Simulation summary

With HSE06, we obtain for Mo$_{6}$CuLi$_{11}$O$_{24}$ (space group P1) a calculated smallest direct band-gap energy E$_{g}$,dir of 3.60 eV, a calculated E$_{g}$^SOC of 3.54 eV and an E$_{compound}$ − E$_{competing}$ phases of 4 meV atom⁻¹. With HSE06, we obtain for LiCuAl2Ge4N8 (space group P1) a calculated smallest direct band-gap energy E$_{g}$,dir of 2.77 eV and a calculated E$_{g}$^SOC of 2.72 eV.